zinc-blende CdSe in F-43m, (110) surface, 10.9 Å film / DFT-PBEsol (remark: doubtful: it includes the strain energy of another functional's geometry) / surface formation energy 0.3 J m-2
PbSe in Cmcm / HSE06@PBE / calculated smallest direct gap 1.212 eV; vs expt.: PbSe (rocksalt, Fm-3m): smallest direct gap 0.29 eV (300 K)
Fe3 Sn1 in P6_3/mmc, (0001) slab, film 6.4 angstroms in thickness / DFT-r2SCAN (remark: doubtful: it includes the strain energy of another functional's geometry) / surface formation energy 1.5 J m-2
ordered In0.5Al0.5P0.5As0.5 in P3m1, neutral antisite Al on the In sublattice, pure-element reservoirs, 36-atom supercell / DFT-PBE (remark: doubtful: it includes the strain energy of another functional's geometry) / formation energy E_f -1.0 eV
ordered ZnSi0.5Ge0.5N2 in Pc / MACE-MPA-0 (machine-learned potential) / ΔHf -0.5 eV per atom
C1 In2 O1 in R3m, neutral C-site vacancy, supercell size: 28 atoms / vdW-DF-cx / DOS within ~0.4 eV of EF 0.154 states/eV per atom
cubic Ag2O, (111) slab, film 5.4 angstroms in thickness / PBE+D3(BJ) / IP 5.3 eV
ordered Zn0.5Hg0.5TiO2Cl2, nanosheet / DFT-PBE (remark: doubtful: the cell and its end members may not have kept one structure) / E_mix (reference: ZnTiO2Cl2 and HgTiO2Cl2 sheets of the same type) 4.992 meV per atom